DFT results

[r2SCAN] Ga-Zn-O in the amorphous phase (Ga:Zn at. ratio 2:1), O atom (bonded to 2 Ga and 1 Zn at 1.81 to 1.96 Å), defect-free, quenched sample 3 (remark: such values missed their lab check; a learned potential made the glass): quadrupole coupling C_Q of ¹⁷O = 4.87 MHz, field-gradient asymmetry η = 0.36